First-principles data

HSE06 on r2SCAN geometries run on amorphous indium-gallium oxide (1:5 In:Ga), O atom (bonded to 1 In and 2 Ga; 3.23 Å from the defect) at an O vacancy holding two H (charge 0; as two H on metals; the missing O was bonded to 3 Ga; nearest metals Ga at 1.9 Å, Ga at 1.9 Å, Ga at 2.1 Å, Ga at 3.1 Å and Ga at 3.6 Å) (remark: such values missed their lab check; a learned potential made the glass) finished: ¹⁷O quadrupolar coupling constant C_Q = 5.21 MHz
r²SCAN run on amorphous In-Zn oxide (In:Zn = 2:1), O atom (bonded to 4 Zn at 1.89 to 2.02 Å), defect-free, quenched sample 3 (remark: such values missed their lab check; a learned potential made the glass) finished: ¹⁷O quadrupolar coupling constant C_Q = 2.07 MHz, electric-field-gradient (EFG) asymmetry η = 0.59
LAK on r2SCAN geometries run on a-In–Ga–Zn–O with cation ratio In:Ga:Zn = 2:1:2, O atom (bonded to 1 In and 2 Ga; 2.79 Å from the defect) at interstitial H (charge -1; as H on metal; nearest metals Zn at 1.7 Å, Ga at 2.0 Å, Zn at 2.0 Å, Ga at 3.1 Å and Zn at 3.2 Å) (remark: such values missed their lab check; a learned potential made the glass; usually not the lowest form at this charge) finished: ¹⁷O quadrupolar coupling constant C_Q = 4.60 MHz
r²SCAN run on a-In–Ga–Zn–O with cation ratio In:Ga:Zn = 3:2:1, O atom (bonded to 3 In and 1 Zn at 1.93 to 2.55 Å), defect-free, quenched sample 6 (remark: such values missed their lab check; a learned potential made the glass) finished: ¹⁷O quadrupolar coupling constant C_Q = 3.32 MHz, electric-field-gradient (EFG) asymmetry η = 0.54
r²SCAN run on a-In–Ga–Zn–O with cation ratio In:Ga:Zn = 1:3:2, O atom (bonded to 2 Ga and 2 Zn at 1.89 to 2.32 Å), defect-free, quenched sample 6 (remark: such values missed their lab check; a learned potential made the glass) finished: ¹⁷O quadrupolar coupling constant C_Q = 3.21 MHz, electric-field-gradient (EFG) asymmetry η = 0.22
r²SCAN run on amorphous In-Ga-Zn oxide (In:Ga:Zn = 1:4:1), O atom (bonded to 3 Ga; 3.58 Å from the defect) at interstitial H (charge -1; as a hydroxyl; nearest metals Ga at 2.5 Å, Zn at 2.7 Å, In at 2.7 Å, Ga at 3.0 Å and In at 3.0 Å) (remark: such values missed their lab check; a learned potential made the glass; it may ionize in a larger cell; metals trap two of the electrons, and in HSE06 such forms are almost never as stable as charge +1; includes a lasting rearrangement of the glass) finished: ¹⁷O quadrupolar coupling constant C_Q = 5.80 MHz, electric-field-gradient (EFG) asymmetry η = 0.43
LAK on r2SCAN geometries run on amorphous In-Zn oxide (In:Zn = 1:2), O atom (bonded to 3 In; 3.68 Å from the defect) at interstitial H (charge +1; as a hydroxyl; nearest metals Zn at 2.5 Å, Zn at 2.5 Å, Zn at 2.7 Å, Zn at 2.7 Å and In at 2.8 Å) (remark: such values missed their lab check; a learned potential made the glass; the sign means little, as η is near 1) finished: ¹⁷O quadrupolar coupling constant C_Q = -5.25 MHz
r²SCAN run on a-In–Ga–Zn–O with cation ratio In:Ga:Zn = 10:1:1, O atom (bonded to 3 In and 1 Zn; 3.47 Å from the defect) at an O vacancy (charge 0; the missing O was bonded to 3 In and 1 Zn; nearest metals In at 2.1 Å, In at 2.1 Å, Zn at 2.6 Å, In at 2.9 Å and Zn at 3.7 Å) (remark: such values missed their lab check; a learned potential made the glass) finished: ¹⁷O quadrupolar coupling constant C_Q = 1.90 MHz, electric-field-gradient (EFG) asymmetry η = 0.82
LAK on r2SCAN geometries run on low-density amorphous InGaZnO4 (5.24 g/cm³), O atom (bonded to 2 Ga and 1 Zn; to 1 In, 2 Ga and 1 Zn without the defect; 3.11 Å from the defect) at an O vacancy with one H 4.2 Å away (charge -1; as H on metal; the missing O was bonded to 2 In and 1 Zn; the metals nearest to the vacant site are In at 1.6 Å, In at 1.8 Å, Zn at 2.2 Å, Zn at 2.6 Å and In at 3.4 Å) (remark: such values missed their lab check; a learned potential made the glass; metals trap two of the electrons, and in HSE06 such forms are almost never as stable as charge +1) finished: ¹⁷O quadrupolar coupling constant C_Q = 3.96 MHz
HSE06 on r2SCAN geometries run on amorphous gallium-zinc oxide (1:2 Ga:Zn), O atom (bonded to 4 Zn at 1.91 to 2.05 Å), defect-free, quenched sample 3 (remark: such values missed their lab check; a learned potential made the glass) finished: ¹⁷O quadrupolar coupling constant C_Q = -1.78 MHz
HSE06 on r2SCAN geometries run on a-In–Ga–Zn–O with cation ratio In:Ga:Zn = 4:1:1, O atom (bonded to 2 In and 2 Ga; 2.86 Å from the defect) at an O vacancy with one H 4.1 Å away (charge -1; as H on metal; the missing O was bonded to 3 In and 1 Ga; the metals nearest to the vacant site are In at 1.6 Å, In at 1.7 Å, In at 2.5 Å, In at 3.3 Å and In at 3.4 Å) (remark: such values missed their lab check; a learned potential made the glass; it may ionize in a larger cell; metals trap two of the electrons, and in HSE06 such forms are almost never as stable as charge +1) finished: ¹⁷O quadrupolar coupling constant C_Q = 3.97 MHz
LAK on r2SCAN geometries run on amorphous In-Ga-Zn oxide (In:Ga:Zn = 1:3:6), O atom (bonded to 1 In, 1 Ga and 1 Zn; to 1 In, 1 Ga and 2 Zn without the defect; 1.75 Å from the defect) at interstitial H (charge -1; as a hydroxyl; nearest metals Zn at 2.6 Å, Zn at 2.6 Å, Zn at 2.6 Å, Ga at 2.6 Å and Zn at 2.8 Å) (remark: such values missed their lab check; a learned potential made the glass; it may ionize in a larger cell; metals trap two of the electrons, and in HSE06 such forms are almost never as stable as charge +1; includes a lasting rearrangement of the glass; the sign means little, as η is near 1) finished: ¹⁷O quadrupolar coupling constant C_Q = -1.67 MHz